## RbTaTeO6 (P-31c)
r2SCAN shifted to the HSE06 gap results
n_∞: 1.79
ε_∞: 3.19
real refractive index (589 nm): 1.82
long-wavelength Δn: 0.111
birefringence at 589 nm: 0.124
Abbe no.: 34

## Mg3FePt4 (P4/mmm)
r²SCAN results
number of 3d electrons per iron atom in filled states: 6.4
mean energy of the filled iron 3d states measured from the Fermi level: -4.02 eV
number of 5d electrons per platinum atom in filled states: 9.3
mean energy of the filled platinum 5d states measured from the Fermi level: -3.48 eV

## GdScBr6 (C2)
r2SCAN+rVV10 results
energy separation between the spin-up and spin-down valence band maxima: 0.09 eV
energy separation between the spin-up and spin-down conduction band minima: 0.05 eV

## CsNiPdF6 (C2)
r2SCAN+U results
V_zz at the Cs nucleus: -13.6 ×10²¹ V/m²
asymmetry parameter of the electric field gradient at Cs: 0.23
abs(C_Q) for Cs: 1.13 MHz
highest Cs NQR frequency: 0.241 MHz
V_zz at the Ni nucleus: 2.42 ×10²¹ V/m²
asymmetry parameter of the electric field gradient at Ni: 0.04

## SrNb6Sn6 (P6/mmm)
r²SCAN results
electronic density of states at the Fermi level N(E_F): 0.45 per eV per atom

## Pd12Au3Ge (P4/mmm)
r²SCAN results
plasma frequency ω_p: 4.32 eV
Fermi velocity v_F (rms): 3.32 ×10⁵ m/s
ρ_0λ product: 10.5 ×10⁻¹⁶ Ω m²
minimum plasma frequency: 4.26 eV
ħω_p (max): 4.35 eV
resistivity × MFP along the best axis: 10.5 ×10⁻¹⁶ Ω m²

## MnPd2Te3 (P21/m)
r2SCAN+rVV10 results
atomic volume: 23.5 Å³ per atom

## Ag2ZrIn (Fm-3m)
r²SCAN results
plasma frequency ω_p: 4.86 eV
Fermi velocity v_F (rms): 7.00 ×10⁵ m/s
ρ_0λ product: 14.6 ×10⁻¹⁶ Ω m²

## TiNb4In (Cmmm)
r²SCAN results
number of 5p electrons per indium atom in filled states: 2.5
mean energy of the filled indium 5p states measured from the Fermi level: -2.49 eV

## La2MgNi3Ga4 (P-4m2)
r²SCAN results
ε′(633 nm): -7.0
optical dielectric constant (imaginary part, 633 nm): 15

## TlGdSiS4 (P21)
r2SCAN+rVV10 results
effective mass of electrons along the ab-plane normal: 18 m0
m_e*[100]: 26 m0
electron effective mass along the b axis: 27 m0

## Ni6Cu5In (P2/m)
r²SCAN results
number of 5p electrons per indium atom in filled states: 2.7
mean energy of the filled indium 5p states measured from the Fermi level: -4.08 eV

## Ca2(Cl2)(SO4)2 (C2/m)
r²SCAN results
S–O nearest-neighbor distance: 1.46 Å
smallest chlorine–chlorine separation d_min: 1.98 Å
Ca–O nearest-neighbor distance: 2.26 Å

## EuThGe2O7 (C2)
r²SCAN results
ρ × λ (worst axis): 502 ×10⁻¹⁶ Ω m²
spin polarization of the current: -24 %

## Ba2CaSb2 (P2_1/c), 121Sb Mössbauer spectrum
r2SCAN+rVV10 results
average Mössbauer isomer shift (IS) referenced to InSb: 1.25 mm/s

## IrAgZn4 (C2/m)
r²SCAN results
width of the energy range where the principal components of Re ε differ in sign: 0.00 eV
mean imaginary part of the interband dielectric function from 800 to 2500 nm: 32

## Sr(OH)2 (Pnma)
r2SCAN shifted to the HSE06 gap results
n_∞: 1.60
ε_∞: 2.56
real refractive index (589 nm): 1.61
long-wavelength Δn: 0.014
birefringence at 589 nm: 0.016
Abbe no.: 60
measured: refractive index = 1.588 (at 589 nm, least principal value)

## ZrFeGa (Imma)
r²SCAN results
number of 4p electrons per gallium atom in filled states: 2.6
mean energy of the filled gallium 4p states measured from the Fermi level: -3.23 eV

## Li2FeIn(P2O7)2 (P1)
r2SCAN+U results
spacing between the uppermost valence band and the next one of like spin: 0.08 eV

## ZrMn6GaSn5 (P-6m2)
r²SCAN results
bandgap calculated with spin–orbit coupling (SOC): 0.00 eV

## Ni3Rh2 (Immm)
r²SCAN results
ratio of absorption cross-section to particle volume for a small sphere suspended in water at wavelengths of 400 to 700 nm: 10 μm²/μm³
ratio of absorption cross-section to particle volume for a small sphere suspended in water at wavelengths of 700 to 1350 nm: 2.8 μm²/μm³

## Mg6Sn2Ge (Immm)
r²SCAN results
energy separation between the two highest valence bands: 0.01 eV

## Na2CdUSe4 (P2/m)
r2SCAN+rVV10 results
effective density of states in the valence band at 300 K: 1.8e+20 per cm³
spacing between the uppermost valence band and the next one of like spin: 0.42 eV
absolute VBM↑–VBM↓ separation: 1.03 eV

## NiPt4Au (P4/mmm)
r²SCAN results
ρ × λ (worst axis): 10.5 ×10⁻¹⁶ Ω m²
spin polarization of the current: 14 %